First-principles data

Compound, Case, Theory, Remark, Result
Mg solute atom at a CSL interface of Cu(111) and Ti(0001), "one solute per 0.66 nm² of interface, lattice-matched at 4:3 surface cells with a 30° twist, mismatch strain of -0.6% and -0.6% taken up by Ti", RPBE, "the same calculation in r2SCAN missed its lab check; an idealized interface, with no sites tried inside the Ti; the conductor would break within itself first", "ΔW_sep per solute atom (Rice-Wang), solute on the Ti fracture surface, negative for embrittlement -0.06 eV"
interstitial F at the metastable form of the coincidence interface of tetragonal MoSi2(110) with O-terminated α-quartz SiO2(0001), "areal solute density 1/1.59 nm⁻², commensurate 9:7 surface cells, θ = 19°, ε(SiO2) = 4.4%, 4%", r²SCAN, "this method missed its lab check; an idealized interface, with no sites tried inside the SiO2; the partner has distorted; the clean interface may be only metastable; the host has moments that may be an artifact; the conductor would break within itself first; the fracture surfaces are metastable; the bare oxygen-rich face may have a lower form", "solute-induced change in the work of separation per solute atom in the Rice-Wang model, solute on the MoSi2 side after fracture (negative = embrittling) 0.23 eV; change in work of separation per unit area, solute on the MoSi2 fracture surface 0.02 J m⁻²"
Al at the Rh(111)/bcc Ta(110) coincidence interface, "one solute per 0.75 nm² of interface, lattice-matched at 6:5 surface cells with a 19.5° twist, mismatch strain of -0.4% and -2.4% taken up by Ta", PBEsol, "the same calculation in r2SCAN missed its lab check; an idealized interface, with no sites tried inside the Ta; the conductor would break within itself first", "ΔW_sep per solute atom (Rice-Wang), solute on the Rh fracture surface, negative for embrittlement -0.13 eV"
B interstitial at the coincidence-site-lattice interface between Al3Sc(111) and Ta-terminated TaN(0001) with the WC structure, "areal solute density 1/0.87 nm⁻², commensurate 1:4 surface cells, θ = 0°, ε(TaN) = -1.6%, -1.6%", RPBE, "the same calculation in r2SCAN missed its lab check; an idealized interface, with no sites tried inside the TaN; the conductor would break within itself first", "solute-induced change in the work of separation per solute atom in the Rice-Wang model, solute on the Al3Sc side after fracture (negative = embrittling) 0.00 eV"
interstitial H at the (131) twin boundary in C54 TiSi2, "one solute atom per 0.73 nm², with a the shortest axis and c the longest", r²SCAN, not checked against measurements, "solute-induced change in the work of separation per solute atom in the Rice-Wang model, lowest-energy site on either fracture surface (negative = embrittling) -0.50 eV; segregation-induced change in ideal work of fracture per unit area, solute at its most stable site on either fracture surface -0.11 J m⁻²; E(solute at its most stable site on either fracture surface) − E(solute on an interstitial site in bulk TiSi2) -0.77 eV"
interstitial O at the Σ5 (210)[001] symmetric tilt grain boundary in CsCl-type NiAl, one solute atom per 0.73 nm², PBEsol, not checked against measurements, "solute-induced change in the work of separation per solute atom in the Rice-Wang model, lowest-energy site on either fracture surface (negative = embrittling) -1.19 eV"
F located at the Σ5 (001) twist grain boundary of fcc Ir, Γ = 1/0.74 atoms/nm², PBEsol, only its sign in r2SCAN was checked against measurements, "solute-induced change in the work of separation per solute atom in the Rice-Wang model, lowest-energy site on either fracture surface (negative = embrittling) -3.25 eV"
Cu at the Σ7 (21-30)[0001] symmetric tilt grain boundary in hcp Ru, one solute atom per 0.61 nm², PBEsol, only its sign in r2SCAN was checked against measurements; the host has moments that may be an artifact, "Rice-Wang change in work of separation per solute atom, solute left in its as-cleaved position (negative if embrittling) -0.67 eV"
Cl substituting for Si at the coincidence interface of tetragonal MoSi2(110) with Ti(0001), "one solute atom per 0.71 nm², matched at 4:9 surface cells, rotated by 0.1°, Ti strained by 2.8% and 2.5%", RPBE, "the same calculation in r2SCAN missed its lab check; an idealized interface, with no sites tried inside the Ti; a lower structure may exist; a lower, rearranged form isn't counted; the conductor would break within itself first", "ΔW_sep per solute atom (Rice-Wang), solute on the Ti fracture surface, negative for embrittlement -4.36 eV"
interstitial C at the (011) twin boundary in MnP-type NiSi, one solute atom per 0.66 nm², RPBE, not checked against measurements, "solute-induced change in the work of separation per solute atom in the Rice-Wang model, lowest-energy site on either fracture surface (negative = embrittling) -1.08 eV"
N at the Cu(111)/N-terminated TiN(111) coincidence interface, "areal solute density 1/0.66 nm⁻², commensurate 4:3 surface cells, θ = 30°, ε(TiN) = -2.4%, -2.4%", RPBE, "the same calculation in r2SCAN missed its lab check; an idealized interface, with no sites tried inside the TiN", "ΔW_sep per solute atom (Rice-Wang), solute on the Cu fracture surface, negative for embrittlement -0.58 eV"
S substituting for Al at the metastable Σ5 (310)[001] symmetric tilt grain boundary in θ-CuAl2, Γ = 1/0.91 atoms/nm², r²SCAN, not checked against measurements, "solute-induced change in the work of separation per solute atom in the Rice-Wang model, lowest-energy site on either fracture surface (negative = embrittling) -0.36 eV; segregation-induced change in ideal work of fracture per unit area, solute at its most stable site on either fracture surface -0.06 J m⁻²; free surface segregation energy E_seg (bulk CuAl2 substitutional reference, solute in its lowest-energy site on either fracture surface, exothermic negative) -2.14 eV"
Mn at the coincidence interface of Mo(110) with bcc Ta(110), "one solute atom per 0.63 nm², matched at 9:8 surface cells, rotated by 19.5°, Ta strained by 1.1% and 1.1%", RPBE, "the same calculation in r2SCAN missed its lab check; an idealized interface, with no sites tried inside the Ta; an atom of the conductor has entered the other material", "ΔW_sep per solute atom (Rice-Wang), solute on the Mo fracture surface, negative for embrittlement -0.31 eV"
Cl substituting for Ru at the Σ9 (221)[1-10] symmetric tilt grain boundary in CsCl-type RuAl, Γ = 1/0.80 atoms/nm², PBEsol, not checked against measurements, "solute-induced change in the work of separation per solute atom in the Rice-Wang model, lowest-energy site on either fracture surface (negative = embrittling) -4.42 eV"
carbon interstitial at the coincident-site interface joining NiAl(110) to the O-terminated α-quartz-type SiO2(0001) face, "areal solute density 1/1.74 nm⁻², commensurate 15:8 surface cells, θ = 30°, ε(SiO2) = 2.9%, 0.8%", r²SCAN, "this method missed its lab check; an idealized interface, with no sites tried inside the SiO2; the partner has distorted; the conductor would break within itself first; the fracture surfaces are metastable; the bare oxygen-rich face may have a lower form", "solute-induced change in the work of separation per solute atom in the Rice-Wang model, solute on the NiAl side after fracture (negative = embrittling) -0.27 eV; change in work of separation per unit area, solute on the NiAl fracture surface -0.02 J m⁻²"
Cl substituting for Al at the coincidence interface of Al-terminated θ-CuAl2(001) with TiN(001), "one solute atom per 0.72 nm², matched at 1:4 surface cells, rotated by 0°, TiN strained by 0.3% and 0.3%", r²SCAN, "this method missed its lab check; an idealized interface, with no sites tried inside the TiN", "solute-induced change in the work of separation per solute atom in the Rice-Wang model, solute on the TiN side after fracture (negative = embrittling) -2.14 eV; change in work of separation per unit area, solute on the TiN fracture surface -0.48 J m⁻²"
Cl at the Σ3 (110) twist grain boundary in bcc Mo, one solute atom per 0.84 nm², RPBE, only its sign in r2SCAN was checked against measurements, "Rice-Wang change in work of separation per solute atom, solute left in its as-cleaved position (negative if embrittling) -4.30 eV"
Zr segregant at the coincidence interface between Cu(111) and β-Si3N4(0001), "areal solute density 1/0.50 nm⁻², commensurate 9:1 surface cells, θ = 0°, ε(Si3N4) = -0.3%, -0.3%", r²SCAN, "this method missed its lab check; an idealized interface, with no sites tried inside the Si3N4; the conductor would break within itself first; the fracture surfaces are metastable; includes a transfer of charge that parted faces wouldn't have", "solute-induced change in the work of separation per solute atom in the Rice-Wang model, solute on the Si3N4 side after fracture (negative = embrittling) -1.12 eV; change in work of separation per unit area, solute on the Si3N4 fracture surface -0.36 J m⁻²"
S at the coincidence interface of Mo(110) with Ti-terminated TiN(111), "one solute atom per 0.98 nm², matched at 14:13 surface cells, rotated by 0.8°, TiN strained by 0.2% and -2.7%", RPBE, "the same calculation in r2SCAN missed its lab check; an idealized interface, with no sites tried inside the TiN", "ΔW_sep per solute atom (Rice-Wang), solute on the Mo fracture surface, negative for embrittlement -3.10 eV"
In at the Σ9 (221)[1-10] symmetric tilt grain boundary in fcc Cu, one solute atom per 0.77 nm², r²SCAN, only its sign was checked against measurements, "solute-induced change in the work of separation per solute atom in the Rice-Wang model, lowest-energy site on either fracture surface (negative = embrittling) -0.95 eV; segregation-induced change in ideal work of fracture per unit area, solute at its most stable site on either fracture surface -0.20 J m⁻²"
B at the Ir(111)/bcc Ta(110) coincidence interface, "one solute per 0.77 nm² of interface, lattice-matched at 6:5 surface cells with a 19.5° twist, mismatch strain of 0.8% and -1.3% taken up by Ta", r²SCAN, "this method missed its lab check; an idealized interface, with no sites tried inside the Ta; the conductor would break within itself first", "ΔW_sep per solute atom (Rice-Wang), solute on the Ir fracture surface, negative for embrittlement -0.73 eV; work of separation with solute minus that without, per area (solute on the Ir side of the fracture) -0.15 J m⁻²"
"Si-site B at the commensurate MoSi2(110)/TaN(0001) heterointerface, with tetragonal MoSi2 and Ta-terminated TaN of WC type", "areal solute density 1/0.71 nm⁻², commensurate 4:9 surface cells, θ = 0.1°, ε(TaN) = 2.8%, 2.5%", r²SCAN, "this method missed its lab check; an idealized interface, with no sites tried inside the TaN; the host has moments that may be an artifact; the conductor would break within itself first", "solute-induced change in the work of separation per solute atom in the Rice-Wang model, solute on the MoSi2 side after fracture (negative = embrittling) 0.78 eV; change in work of separation per unit area, solute on the MoSi2 fracture surface 0.18 J m⁻²"
interstitial O at the coincidence interface of B20 CoSi(001) with two sheets of graphene, "1 solute per 0.77 nm², 4:15 surface-cell coincidence, twist 15°, graphene strain 0.8% and -3%", rev-vdW-DF2, "the same calculation in r2SCAN missed its lab check; an idealized interface, with no sites tried inside the graphene; the interface was relaxed in a higher electronic state", "solute-induced change in the work of separation per solute atom in the Rice-Wang model, solute on the CoSi side after fracture (negative = embrittling) -0.27 eV"
interstitial C at the coincidence interface of C54 TiSi2(001) with Ru(0001), "one impurity atom per 0.79 nm², supercell of 1:3 surface unit cells, 29.9° in-plane rotation, 2% and 1.4% strain applied to ruthenium, indexed with a < b < c", RPBE, "the same calculation in r2SCAN missed its lab check; an idealized interface, with no sites tried inside the Ru; the conductor would break within itself first", "solute-induced change in the work of separation per solute atom in the Rice-Wang model, solute on the TiSi2 side after fracture (negative = embrittling) -1.56 eV"